crystal  space group  system  theory  interatomic distance of the most elongated Zn-O neighbor pair at 17.5% applied shear strain [Å]  interatomic distance of the most elongated Zn-O neighbor pair at 21% applied shear strain [Å]  interatomic distance of the most elongated Zn-O neighbor pair at 24.5% applied shear strain [Å]  interatomic distance of the most elongated Zn-O neighbor pair at 28% applied shear strain [Å]  interatomic distance of the most elongated Zn-O neighbor pair at 31.5% applied shear strain [Å]  interatomic distance of the most elongated Zn-O neighbor pair at 33.2% applied shear strain [Å]
hexagonal zinc(II) oxide  P6₃mc, #186  hexagonal wurtzite, hydrostatic pressure held at 8 GPa, shear in the (0001)[1-100] system, other stresses kept at their hydrostatic values, stress and strain zeroed after pressurization  r2SCAN  1.965  1.975  1.986  1.997  2.012  2.020